1. LuRu2Si2 [I4/mmm]: anisotropic Eliashberg theory in PBEsol superconducting critical temperature Tc (anisotropic Migdal–Eliashberg) 0.0 K
2. ThSbAs [I4/mmm]: anisotropic Eliashberg theory in PBEsol superconducting critical temperature Tc (anisotropic Migdal–Eliashberg) 0.0 K
3. CoLiTe2 [P-3m1]: anisotropic Eliashberg theory in PBEsol superconducting critical temperature Tc (anisotropic Migdal–Eliashberg) 0.0 K
4. NiCuAl3 [P3m1]: anisotropic Eliashberg theory in PBEsol superconducting critical temperature Tc (anisotropic Migdal–Eliashberg) 0.0 K
5. PdCaH2 [P4/mmm]: anisotropic Eliashberg theory in PBEsol superconducting critical temperature Tc (anisotropic Migdal–Eliashberg) 0.5 K
6. fluorite-type platinum dialuminide: anisotropic Eliashberg theory in PBEsol superconducting critical temperature Tc (anisotropic Migdal–Eliashberg) 0.3 K [experimental value: superconducting temperature 0.5 K (CaF2 type)]
7. Be4AgPd [F-43m]: anisotropic Eliashberg theory in PBEsol superconducting critical temperature Tc (anisotropic Migdal–Eliashberg) 0.0 K
8. Pt2Ta [Immm]: anisotropic Eliashberg theory in PBEsol superconducting critical temperature Tc (anisotropic Migdal–Eliashberg) 0.3 K